First-principles data

| compound | space group | case | theory | result | measured |
|---|---|---|---|---|---|
| Ba3SrCo4O12 | Pm | FM state | PBE | density of states within about 0.4 eV of the Fermi energy 0.439 states/eV per atom; spin polarization near EF -75.77 %; maximum atom-resolved spin moment 0.799 μB | - |
| FeCoNi2 | Fm-3m | - | r2SCAN+rVV10 | cell volume per atom 11.1 Å³/atom | - |
| beta-gallium mononitride | - | - | GW (G₀W₀@PBE) | calculated Eg (direct) 2.935 eV | band gap = 3.3 eV (cubic) |
| In2SbAs | P-4m2 | - | PBEsol | density 5.639 g/cm³; mean nearest-neighbor separation 2.703 Å; lattice parameter along the a axis 4.462 Å; c-axis lattice parameter 6.305 Å; ⟨dNN⟩ (In site, 4-fold coordination) 2.733 Å | - |
| 1T-platinum(IV) selenide | - | - | PBE+D3(BJ) | lattice parameter along the a axis 3.771 Å; c-axis lattice parameter 4.818 Å; density 9.879 g/cm³; mean nearest-neighbor separation 2.526 Å | a = 3.724, c = 5.062 Å (trigonal, C6), density = 9.53 g/cm³ |
| AlBNP | P3m1 | +2% biaxial strain in the (0001) plane, other dimensions held | HSE06@PBE | calculated Eg (direct) 1.987 eV | - |
| HfTa5C6 | P-3m1 | -1.2% uniaxial strain along [0001] | PET-OMat-S (machine-learned potential) | cell volume per atom 11.4 Å³/atom | - |
| LaLuGa2O6 | I-42m | - | r2SCAN | calculated bandgap energy 4.38 eV | - |